compound, case, theory, remark, result
reaction 3 Al3Ti(s) + Al(CH3)3(g) → 3 TiC(s) + 10 Al(s) + 9/2 H2(g), -, r2SCAN+rVV10//rev-vdW-DF2, "this method missed its lab check, putting depositions too far uphill", "electronic energy change of the reaction, ΔE 0.46 eV; Gibbs free energy of reaction at 200 °C and 1 bar partial pressure of each gas -2.05 eV; Gibbs free energy of reaction at 300 °C and 1 bar partial pressure of each gas -2.40 eV; Gibbs free energy of reaction at 400 °C and 1 bar partial pressure of each gas -2.76 eV"
Si(001)-(2×1) with SB steps having rebonded edges and H passivation away from the reaction site, "reaction SiH3CH3(g) → SiH2CH3* + H* (dissociative adsorption) at two neighbouring rebonded atoms at a step's foot (bare Ge and bare Ge), 4.73 nm² cell", rev-vdW-DF2//r2SCAN+rVV10, r2SCAN+rVV10 missed its lab check on barriers, Ea from the adsorbed state 0.25 eV; ΔE‡ measured from the infinitely separated reactants -0.36 eV; reverse reaction barrier 1.53 eV
gas-phase dissociative ionization e⁻ + GeF4(PMe3) → GeF4 + PMe3⁺ + 2 e⁻, -, PBE0-D3(BJ)//ωB97X-D3(BJ), not checked against measurements, reaction threshold energy from thermochemistry at 0 K 8.53 eV
amorphous InGaZnO4 of low density (5.53 g/cm³), "O atom (bonded to 1 In and 2 Zn at 1.89 to 2.13 Å), defect-free, quenched sample 8", HSE06 on r2SCAN geometries, "such values missed their lab check; a learned potential made the glass; the sign means little, as η is near 1", ¹⁷O quadrupolar coupling constant C_Q 5.06 MHz